DFT results

crystal  method  Rh Hirshfeld charge (first reactant) [e]  r(S-H) for the reacting bond of reactant 2 [Å]  Mayer's bond order for the reacting sulfur-hydrogen bond in the second-listed reactant  Hirshfeld atomic charge q(S) in the second reactant [e]
gas-phase H2S activation by Rh(CH2CHCH2)(CO) through oxidative addition to yield RhH(CH2CHCH2)(SH)(CO)  ωB97X-D3(BJ)  0.19  1.34  0.99  -0.13